Simulation summary

Formula  Space group  Case  Functional  Remark  Ionisation energy [eV]
SnSTe  Imma  (110) surface, 11.1 Å film  HSE  -  5.94
BeHgZn3Te5  Imm2  (100) surface, 8.5 Å film  HSE  -  5.44
SrMgBiI  R$\bar{3}$m, no. 166  atomically thin sheet, 1 ML  HSE06+D3  -  5.31
In2Ga3AsSb4  Imm2  (100) surface, 8.7 Å film  r²SCAN  -  4.71
Ba2Pd6SiAs  R-3m  (10-10) surface, 7.7 Å film  HSE  -  3.50
Ca$_{2}$RuH$_{6}$(111) surface  Fm$\bar{3}$m, no. 225  slab thickness = 8.2 Å  r2SCAN+D3(BJ)-ATM  -  4.05
potassium hexafluorophosphate (KPF$_{6}$)  R$\bar{3}$, no. 148  (11$\bar{2}$0) facet, slab thickness = 11.0 Å  HSE12s  -  11.54
CdSnZnO$_{3}$(010) surface  P2$_{1}$/m, no. 11  slab thickness = 4.4 Å  r²SCAN  -  5.52
SnPt$_{3}$S$_{2}$Se$_{6}$  Pm, no. 6  atomically thin sheet, 1 ML  r2SCAN+D3(BJ)  doubtful  5.88
LiBaGaP$_{2}$(100) surface  C2/m, no. 12  slab thickness = 5.4 Å  r2SCAN+D3(BJ)-ATM  -  3.74
CuGa$_{2}$AsSe$_{2}$(010) surface  Cmc2$_{1}$, no. 36  slab thickness = 6.8 Å  PBEsol+D3  -  5.08
PoSbBr  P3m1, no. 156  atomically thin sheet, 2 monolayers  LDA  doubtful  6.66
Ga2SiS  I-42d  (110) surface, 11.7 Å film  HISS  -  5.77
Ruddlesden-Popper Ba2SnO4  I4/mmm  (100) surface, 8.3 Å film  HSE12  -  5.30
Ga$_{2}$S$_{2}$Te(010) surface  Cc, no. 9  slab thickness = 13.9 Å  HSE  -  6.07
Rb$_{4}$IrO$_{4}$(100) surface  I4/m, no. 87  slab thickness = 16.3 Å  HISS  not the ground state  2.71
CaMg$_{5}$As$_{4}$(11$\bar{2}$0) surface  P$\bar{3}$m1, no. 164  slab thickness = 4.3 Å  r²SCAN  -  4.65
ordered Hf$_{0.8}$Zr$_{0.2}$Se$_{2}$  C2/m, no. 12  atomically thin sheet, 2 monolayers  LDA  -  5.73
MgTiN2  R-3m  (11-20) surface, 4.5 Å film  r2SCAN+D3(BJ)-ATM  -  3.93
rutile MgF2  P42/mnm  (110) surface, 9.8 Å film  AM05  -  8.40
BaAl$_{2}$Ti$_{2}$O$_{8}$(10$\bar{1}$1) surface  P$\bar{3}$, no. 147  slab thickness = 12.3 Å  GGA-PBEsol  -  6.56
thallium monofluoride (TlF)  Pmmn, no. 59  (010) facet, slab thickness = 8.9 Å  r²SCAN  -  5.74
ordered In$_{0.5}$Al$_{0.5}$S(010) surface  Ima2, no. 46  slab thickness = 13.5 Å  GGA-PBEsol  -  5.03
Ag$_{2}$BiSbSe$_{4}$(110) surface  Imma, no. 74  slab thickness = 11.4 Å  SG4  -  4.44